Simulation summary

PET-OMat-S (machine-learned potential) gives Ca6Mg2N (space group Fm-3m) a formation energy of -0.32 eV per atom.
DFT-r2SCAN gives Al4Au4Y3Sr (space group Pm, monoclinic) a formation energy of -0.82 eV per atom.
mBEEF predicts that ordered Mg0.6Zn0.3Hg0.1S0.2Te0.8 (space group Cm, monoclinic) (remark: doubtful: it includes the strain energy of another functional's geometry) has a formation energy of -0.80 eV per atom.
MACE-MPA-0 (machine-learned potential) predicts that Pd2SrAs4 (space group I4/mmm, tetragonal) has a formation energy of -0.43 eV per atom.